Computed values

With HISS, we obtain for a V_O–H complex near the m-HfO2(001)/a-SiO2 interface (z = 5.9 Å into m-HfO2, with z = 0 at interface 1) (remark: one site in one model; the passivant doesn't stay bonded at the defect; its depth differs with its charge; the same calculation in HSE06 missed its lab check) a Fermi level above the monoclinic HfO2 VBM at which charge states +3 and +1 have equal formation energy of 2.79 eV.